- Y3Ir4Ge13 [Pm-3n]: DFT (r2SCAN) DOS at the Fermi level 0.34 per eV per atom
- cubic Fr<sub>2</sub>EuAgBr<sub>6</sub> [Fm-3m, #225]: r2SCAN+rVV10 DOS at the Fermi level 0.41 per eV per atom
- rhombohedral LaMgPt<sub>4</sub>Al<sub>2</sub> [R-3m, #166]: DFT (r2SCAN) DOS at the Fermi level 0.38 per eV per atom
- orthorhombic LaAg<sub>6</sub>In<sub>6</sub> [Immm, #71]: DFT (r2SCAN) DOS at the Fermi level 0.26 per eV per atom
- CaAuGa2Al [Imm2]: DFT (r2SCAN) DOS at the Fermi level 0.32 per eV per atom
- monoclinic Ba<sub>2</sub>Nd<sub>2</sub>Co<sub>4</sub>O<sub>11</sub> [P2/m, #10]: r2SCAN+U DOS at the Fermi level 0.11 per eV per atom
- MgIr3B4 [Cmcm]: DFT (r2SCAN) DOS at the Fermi level 0.17 per eV per atom
- orthorhombic Y<sub>3</sub>Cu<sub>6</sub>Sn<sub>5</sub> [Immm, #71]: DFT (r2SCAN) DOS at the Fermi level 0.26 per eV per atom
- rhombohedral La<sub>2</sub>SnTe [R-3m, #166]: r2SCAN+rVV10 DOS at the Fermi level 0.17 per eV per atom
- LaYRhGe [Amm2]: DFT (r2SCAN) DOS at the Fermi level 0.64 per eV per atom
- monoclinic Hf<sub>2</sub>NiGe<sub>2</sub> [C2/m, #12]: DFT (r2SCAN) DOS at the Fermi level 0.52 per eV per atom
- cubic MgBe<sub>13</sub> [Fm-3c, #226]: DFT (r2SCAN) DOS at the Fermi level 0.10 per eV per atom
- tetragonal Ta<sub>3</sub>Ru [P4/mmm, #123]: DFT (r2SCAN) DOS at the Fermi level 0.36 per eV per atom
- monoclinic Ca<sub>3</sub>Ir<sub>3</sub>Ge<sub>8</sub> [C2/m, #12]: DFT (r2SCAN) DOS at the Fermi level 0.28 per eV per atom
- tetragonal MnFe<sub>2</sub>Pt [I4/mmm, #139]: DFT (r2SCAN) DOS at the Fermi level 0.62 per eV per atom
- SrYZn2 [P4/mmm]: DFT (r2SCAN) DOS at the Fermi level 0.73 per eV per atom
- tetragonal TiPt<sub>4</sub>Zn<sub>2</sub>Ga [P4/mmm, #123]: DFT (r2SCAN) DOS at the Fermi level 0.32 per eV per atom
- Mg4ZnIn4 [I4/mmm]: DFT (r2SCAN) DOS at the Fermi level 0.39 per eV per atom
- tetragonal In<sub>8</sub>GaSn<sub>5</sub> [I-4, #82]: DFT (r2SCAN) DOS at the Fermi level 0.55 per eV per atom
- tetragonal VW<sub>3</sub>Cr<sub>2</sub> [P4/mmm, #123]: DFT (r2SCAN) DOS at the Fermi level 0.53 per eV per atom
- Mg4Rh3Cu [I4/mmm]: DFT (r2SCAN) DOS at the Fermi level 0.31 per eV per atom
- tetragonal HfCuP<sub>2</sub> [P4/nmm, #129]: DFT (r2SCAN) DOS at the Fermi level 0.30 per eV per atom
- orthorhombic ScCoSn<sub>2</sub> [Cmcm, #63]: DFT (r2SCAN) DOS at the Fermi level 0.39 per eV per atom
- Sc4BCl6 [Pbam]: DFT (r2SCAN) DOS at the Fermi level 0.37 per eV per atom